Calculated properties

hexagonal lanthanum sesquioxide (P-3m1, trigonal), complex formed by N incorporated on the O sublattice and Si incorporated on the La sublattice, charge -1, spin 1/2, on the O site with 4 La at a mean 2.39 Å, about C1 symmetry, nucleus: La with 7 O at 2.32 to 2.74 Å, 6.71 Å from the atom with the most spin by DFT-HSE06 (remark: this charge is never the stable one; the cell is far too small for this state) => site spin magnetisation (Voronoi-cell integration) 0.005 electrons, atomic d spin population ρd (PAW sphere) 0.003 electrons, f component of the site's PAW-sphere spin magnetisation 0.002 electrons
θ-aluminum(III) oxide (C2/m, monoclinic), complex formed by F incorporated on the O sublattice and Hf incorporated on the Al sublattice, charge -1, spin 1/2, on the O site with 3 Al at a mean 1.83 Å and the Al site with 6 O at a mean 1.93 Å, about C1 symmetry, nucleus: Hf with 5 O at 2.07 to 2.38 Å and 1 F at 2.20 Å, part of the defect and with the most spin by DFT-HSE06 => site spin magnetisation (Voronoi-cell integration) 0.440 electrons, l = 0 projected spin population in the atom's PAW sphere 0.003 electrons, PAW-sphere p spin population of the atom 0.009 electrons, atomic d spin population ρd (PAW sphere) 0.353 electrons
HfZrO4 (Pc), W on Hf's site next to a vacancy of Hf, polar orthorhombic phase, Hf and Zr in alternate (001) planes, charge -3, spin 1/2, about C1 symmetry, nucleus: Zr with 7 O at 2.03 to 2.26 Å, 3.42 Å from the atom with the most spin by DFT-HSE06 => site spin magnetisation (Voronoi-cell integration) 0.007 electrons, l = 0 projected spin population in the atom's PAW sphere 0.002 electrons, atomic d spin population ρd (PAW sphere) 0.005 electrons
cubic yttrium sesquioxide (Ia-3, cubic), complex formed by Ge incorporated on the Y sublattice and N incorporated on the O sublattice, charge +3, spin 1/2, on the Y site with 6 O at a mean 2.28 Å, about C1 symmetry, nucleus: Y with 5 O at 2.16 to 2.28 Å, 3.27 Å from the atom with the most spin by r²SCAN on HSE06 geometries => site spin magnetisation (Voronoi-cell integration) 0.003 electrons
diamond cubic Si (Fd-3m), Zn on Si's site next to interstitial Cr, charge 0, spin 2, about Cs symmetry, nucleus: Cr with 1 Zn at 2.45 Å and 9 Si at 2.54 to 2.84 Å, part of the defect and with the most spin by DD-PBE0 on HSE06 geometries => site spin magnetisation (Voronoi-cell integration) 3.404 electrons
HfO2 (Pca21), F on O's site next to Sc on Hf's site, charge +1, spin 1/2, on the O site with 3 Hf at a mean 2.10 Å, about C1 symmetry, nucleus: Hf with 7 O at 2.09 to 2.21 Å, 2.14 Å from the atom with the most spin by DD-PBE0 on HSE06 geometries (remark: a lower, rearranged state exists; the electron may be partly the host's own) => site spin magnetisation (Voronoi-cell integration) -0.012 electrons
4H-carborundum, complex formed by Cl incorporated on the C sublattice and vanadium incorporated on the Si sublattice, 4H polytype, charge -1, spin 3/2, on the hexagonal site of C and the hexagonal site of Si, about Cs symmetry, nucleus: Cl with 2 Si at 2.19 to 2.20 Å and 1 V at 2.34 Å, part of the defect, 2.34 Å from the atom with the most spin by r²SCAN on HSE06 geometries => site spin magnetisation (Voronoi-cell integration) 0.105 electrons
monoclinic zirconium(IV) oxide, complex formed by Sc incorporated on the Zr sublattice and H in an interstitial position, charge -1, spin 1/2, about C1 symmetry, nucleus: Zr with 7 O at 2.09 to 2.26 Å, 3.35 Å from the atom with the most spin by r²SCAN on HSE06 geometries (remark: this charge is never the stable one) => site spin magnetisation (Voronoi-cell integration) 0.132 electrons
cubic diamond (carbon), substitutional Re impurity, charge +1, spin 1, about Td symmetry, nucleus: Re with 12 C at 1.85 to 2.59 Å, part of the defect and with the most spin by r²SCAN on HSE06 geometries => site spin magnetisation (Voronoi-cell integration) 1.417 electrons
rutile SnO2 (P42/mnm), Al on Sn's site next to Sb on Sn's site, charge +1, spin 1/2, about C1 symmetry, nucleus: Sn with 6 O at 2.06 to 2.11 Å, 3.67 Å from the atom with the most spin by DD-PBE0 on HSE06 geometries => site spin magnetisation (Voronoi-cell integration) -0.001 electrons
rutile (titanium(IV) oxide), Os incorporated on the Ti sublattice, charge +2, spin 1, about C2h symmetry, nucleus: Ti with 6 O at 1.84 to 2.09 Å, 3.05 Å from the atom with the most spin, mean of 2 alike by DD-PBE0 on HSE06 geometries => site spin magnetisation (Voronoi-cell integration) 0.010 electrons
diamond-cubic Ge (Fd-3m), interstitial H, at the measured lattice, charge 0, spin 1/2, about D3d symmetry, nucleus: Ge with 4 Ge at 2.45 Å, 9.24 Å from the atom with the most spin, mean of 6 alike by PBEsol on HSE06 geometries (remark: this charge is never the stable one; probably depends on the cell's size) => site spin magnetisation (Voronoi-cell integration) 0.004 electrons
HfSiO4 (hafnium(IV) silicate) (I41/amd, tetragonal), complex formed by Al incorporated on the Si sublattice and Ti incorporated on the Hf sublattice, charge +1, spin 1, about C1 symmetry, nucleus: Hf with 8 O at 2.05 to 2.29 Å, 2.2 Å from the atom with the most spin by PBEsol on HSE06 geometries => site spin magnetisation (Voronoi-cell integration) -0.008 electrons
beta-trisilicon tetranitride (P63/m, hexagonal), complex formed by Hf incorporated on the Si sublattice and Mg incorporated on the Si sublattice, charge -1, spin 1/2, about Cs symmetry, nucleus: Mg with 4 N at 1.90 to 2.01 Å, part of the defect, 2.01 Å from the atom with the most spin by PBEsol on HSE06 geometries => site spin magnetisation (Voronoi-cell integration) -0.001 electrons
GaN (gallium mononitride), complex formed by Al incorporated on the Ga sublattice and F in an interstitial position, charge 0, spin 1/2, about Cs symmetry, nucleus: F with 1 Al at 1.72 Å, part of the defect, 2.1 Å from the atom with the most spin by PBEsol on HSE06 geometries (remark: this charge is never the stable one) => site spin magnetisation (Voronoi-cell integration) 0.093 electrons
zircon-type ZrSiO4, O vacancy, charge +1, spin 1/2, about Cs symmetry, nucleus: O with 1 Si at 1.66 Å and 2 Zr at 2.16 to 2.27 Å, 3.92 Å from the atom with the most spin by r²SCAN on HSE06 geometries (remark: this charge is never the stable one) => site spin magnetisation (Voronoi-cell integration) 0.028 electrons
AlN (aluminium nitride), complex formed by Y incorporated on the Al sublattice and Zr incorporated on the Al sublattice, charge -1, spin 1, about Cs symmetry, nucleus: Al with 4 N at 1.83 to 1.90 Å, 3.2 Å from the atom with the most spin, mean of 2 alike by DFT-HSE06 (remark: sensitive to the k-mesh) => site spin magnetisation (Voronoi-cell integration) 0.014 electrons, l = 0 projected spin population in the atom's PAW sphere 0.003 electrons, PAW-sphere p spin population of the atom 0.004 electrons, atomic d spin population ρd (PAW sphere) 0.001 electrons
GaAs (gallium monoarsenide), complex formed by an As-on-Ga antisite and the Ga vacancy, charge 0, spin 1/2, about C1 symmetry, nucleus: Ga with 4 As at 2.43 to 2.52 Å, 2.43 Å from the atom with the most spin by DD-PBE0 on HSE06 geometries (remark: probably depends on the cell's size) => site spin magnetisation (Voronoi-cell integration) 0.016 electrons
zinc-blende SiGe (F-43m), B on Ge's site next to interstitial F, an ordered alloy, charge -1, spin 1/2, about Cs symmetry, nucleus: Si with 4 Ge at 2.35 to 2.40 Å, 2.35 Å from the atom with the most spin by PBEsol on HSE06 geometries (remark: this charge is never the stable one; probably depends on the cell's size) => site spin magnetisation (Voronoi-cell integration) 0.035 electrons
low quartz (silicon(IV) oxide), complex formed by Hf incorporated on the Si sublattice and Hf incorporated on the Si sublattice, charge +1, spin 1/2, about C1 symmetry, nucleus: Si with 4 O at 1.59 to 1.63 Å, 3.53 Å from the atom with the most spin by PBEsol on HSE06 geometries => site spin magnetisation (Voronoi-cell integration) 0.000 electrons
h-boron nitride (P63/mmc, hexagonal), complex formed by Al incorporated on the B sublattice and Be incorporated on the B sublattice, at the measured lattice, charge 0, spin 1/2, about C1 symmetry, nucleus: Al with 4 N at 1.75 to 2.03 Å, part of the defect, 1.79 Å from the atom with the most spin by r²SCAN on HSE06 geometries => site spin magnetisation (Voronoi-cell integration) 0.006 electrons
beta-Ga2O3 (C2/m), Ti on Ga's site next to a vacancy of Ga, charge +1, spin 1/2, on the Ga site with 4 O at a mean 1.84 Å and the Ga site with 4 O at a mean 1.84 Å, about C2 symmetry, nucleus: Ti with 6 O at 1.86 to 2.05 Å, part of the defect, 3.67 Å from the atom with the most spin by DD-PBE0 on HSE06 geometries (remark: the ground state is unsure; may be spin-contaminated) => site spin magnetisation (Voronoi-cell integration) 0.029 electrons
GaP (gallium monophosphide), complex formed by the Ga vacancy and H in an interstitial position, charge -1, spin 1/2, about Cs symmetry, nucleus: Ga with 4 P at 2.34 to 2.39 Å, 5.83 Å from the atom with the most spin, mean of 2 alike by DD-PBE0 on HSE06 geometries => site spin magnetisation (Voronoi-cell integration) 0.014 electrons
InGaZnO4 (indium gallium zinc oxide) (P2/m, monoclinic), W incorporated on the Ga sublattice, Ga and Zn ordered in rows, charge +2, spin 1/2, about Cs symmetry, nucleus: In with 6 O at 2.12 to 2.29 Å, 3.69 Å from the atom with the most spin, mean of 2 alike by DD-PBE0 on HSE06 geometries (remark: sensitive to the k-mesh) => site spin magnetisation (Voronoi-cell integration) 0.002 electrons
zinc-blende InP (F-43m), N on P's site next to O on P's site, charge 0, spin 1/2, about Cs symmetry, nucleus: In with 1 N at 2.25 Å and 2 P at 2.63 Å, with the most spin by DD-PBE0 on HSE06 geometries => site spin magnetisation (Voronoi-cell integration) 0.292 electrons